formula, system, theory, remark, "log10 of the reactive sticking coefficient at 300 °C, neglecting site blocking by the layer"
the reaction MoO2Cl2* → MoOCl2* + O* on Mo(110) precovered with 6.2 O per nm², 1.12 nm² cell, harmonic transition-state theory on optB88-vdW//rev-vdW-DF2, "the same calculation in rev-vdW-DF2 missed its lab check on clean surfaces' barriers; the layer rearranges into a higher form than its reference, and a lower one may exist", 0.0
RuO4* → RuO3* + O* on Ru(0001) precovered with 5.9 NH/nm², surface cell area 1.02 nm², harmonic transition-state theory on rev-vdW-DF2, "this method missed its lab check on clean surfaces' barriers; may be too fast, as any rise to the separated fragments isn't counted", 0.0